compound; symmetry; functional; remark; result
Ga7AlAs8; F-43m, #216; the study of doping limits (r²SCAN, against HSE06's band edges); -; "n-type pinning energy below the CBM -0.31 eV; p-type pinning energy relative to the VBM -0.66 eV; lesser of the p-type doping limit above EV and the n-type doping limit below EC -0.66 eV"
In3VO6; Ia-3; HSE06 hybrid DFT; -; calculated direct band gap 2.23 eV
In6SnBr8(01-15) surface; R-3, #148; r²SCAN+rVV10; perhaps lowered by a distortion; surface energy per unit area 0.2 J m-2
kesterite Cu2ZnSiS4; -; derived from HSE06, and from the study of doping limits (r²SCAN, against HSE06's band edges); -; width of the Fermi-level window between the doping limits 1.09 eV